We ran DFT (r2SCAN) on Al2 O5 Sn1 (space group Cmcm) and found that its ε_∞ (r2SCAN) is 3.25.
We ran r2SCAN+U+rVV10 on Cr3 Mo1 O6 (space group R3) and found that its maximum local magnetic moment is 2.45 Bohr magnetons, its volume magnetization μ_0M is 0.00 T and its magnetic energy difference ΔE = E_other − E_FM (lowest-energy other order) is -90 meV per magnetic atom.
As measured, In2Ge2O7 (C2/m) has a band gap of 4.43 eV. When In2Ge2O7 (space group Fd-3m) is calculated with hybrid DFT (HSE06), the theoretical smallest valence-to-conduction band separation at the same k-point is 3.12 eV.
We ran r2SCAN+rVV10 on Bi2 O5 S1(101) surface (space group P1) (remark: may be polar) and found that its surface energy is 0.7 J m⁻².
When the (112) surface of Ti6Ga2N (space group P4/mmm) is calculated with DFT (r2SCAN), the work function is 4.4 eV.
We ran HSE06+D3 on FeWO4Cl (space group P4/nmm) and found that its theoretical smallest valence-to-conduction band separation at the same k-point is 3.75 eV, its volumetric mass density is 4.90 g/cm^3 and its energy above the convex hull of competing phases is 0 meV atom⁻¹.
We ran DFT (r2SCAN) on Nd3 O7 Tc1 (space group Amm2) (remark: 4f moments left out) and found that its magnetic moment is 0.0 μ_B/atom.
We ran r2SCAN+rVV10 on Ag1 Ga1 O8 Se2 (space group C2/m) and found that its E_form is -0.9 eV per atom.
When the (111) surface of Rh2As (space group Fm-3m) is calculated with DFT (r2SCAN), the work function is 4.7 eV.
We ran optB86b-vdW on BiGeTe3 (space group P-31m) and found that its volumetric mass density is 6.54 g/cm^3 and its energy above the convex hull of competing phases is 12 meV atom⁻¹.
We ran DFT (r2SCAN) on As2 Mg1 Ni4(301) surface (space group P42/mnm) (non-spin-polarized) and found that its surface energy is 1.2 J m⁻².
We ran r2SCAN+rVV10 on the (11-20) surface of GaNb4Te4Se4 (space group R3m) and found that its surface energy is 0.7 J m⁻².